DFT results

Calculations on Al on Si's site next to interstitial Fe in diamond cubic Si (Fd-3m) (net spin 4 μB at charge +1 and 3 μB at charge 0) with HSE06 hybrid DFT (remark: such values missed their lab check) yield a free-to-bound emission linewidth at 0 K (electron capture in charge state +1) of 0.10 eV. Calculations on H2 adsorbed on the fluorinated wurtzite ZnO(10-10) surface with a surface F density of 11.9 nm⁻² (coverage 0.75 per nm², intact) with RPBE-D3//r2SCAN+rVV10 (remark: not checked against measurements; the surface is metastable, as it has a lower form) yield an adsorption energy E_ads (negative = exothermic) of -0.10 eV.